Simulation summary

W7O16 [Imm2] by r2SCAN+U => density 9.25 g/cc, energy above the convex hull of competing phases 59 meV per atom, density of states at the Fermi level 0.03 per eV per atom
Ge₂RhZr [Pbam] by r²SCAN => net magnetic moment μ 0.00 μ_B/atom
Ca₂Cs₂HfNb₂O₁₀ [P2₁/c] by r²SCAN => enthalpy of formation -3.06 eV atom⁻¹
Ba₃In₂Te₄ [P3̄m1] by r2SCAN+rVV10 => enthalpy of formation -1.47 eV atom⁻¹
O₄Pb₂Sn [Pbam] by HSE06+D3 => atomic volume 16.9 Å³ per atom
AlHfSi(151) slab [Cmcm] by r²SCAN => surface energy per unit area 1.48 J m-2
AgAlSSe [Pna2₁] by r2SCAN+rVV10 => enthalpy of formation -0.80 eV atom⁻¹
Ac₃N₈Ta₃ [P4/mbm] by r²SCAN => density 10.73 g/cc, atomization energy per atom 6.74 eV atom⁻¹, density of states at the Fermi level 0.087 per eV per atom
PW₂ [Pnma] by r²SCAN => atomic volume 14.9 Å³ per atom
AlSi₃Zr₂(113) slab [Amm2] by r²SCAN => surface energy per unit area 1.65 J m-2
Cu₃NiY₂ [P2₁/m] by PBEsol => atomic volume 16.8 Å³ per atom
BrCdHO [P3̄m1] by r²SCAN => density 5.06 g/cc, energy above the convex hull of competing phases 90 meV per atom, atomization energy per atom 2.97 eV atom⁻¹
Ni₂RhSi₆ [Immm], temperature: 1200 by PET-MAD => thermal expansion anisotropy (α_max − α_min along the cell axes) from 300 K to 1200 K in MD with a universal potential 4.3 ×10⁻⁶ K⁻¹
Cd₃Ir₂ [P4₁32] by r²SCAN => shear modulus G 40 GPa, Young's modulus 110 GPa
La5Au2Bi3Sb2 [R3m] by r2SCAN+D4 => compression modulus 61 GPa
Cl₃Mg₂S₂ [P1̄] by r²SCAN => atomic volume 26.8 Å³ per atom
In₂NTi₃ [R3m] by r²SCAN => density 6.49 g/cc, energy above the convex hull of competing phases 204 meV per atom, atomization energy per atom 4.63 eV atom⁻¹, density of states at the Fermi level 0.66 per eV per atom
Ga4As2S3 [Cmc21] by HSE06 => calculated E_gap 2.76 eV
rutile O₂Sn [P4₂/mnm] by r²SCAN => shear modulus G 98 GPa, Young's modulus 255 GPa [measured: shear modulus = 98 GPa (polycrystal, 293 K), Young's modulus = 263 GPa (298 K)]
Li₂₃N₂₃Zr₁₂ [R3] by HSE06 => calculated E_gap 1.61 eV
HLi₁₁N₄(101̄0) slab [P6₃mc] by r²SCAN => E_vac − E_VBM 2.34 eV
Sr2ZrTiN4 [P4/nmm], (001) surface by r²SCAN => surface energy per unit area 0.82 J m-2
N₄Zn₂ [Pna2₁] by r²SCAN => shear modulus G 25 GPa, Young's modulus 66 GPa
B₆V₅(010) slab [Cmmm] by r²SCAN => surface energy per unit area 3.94 J m-2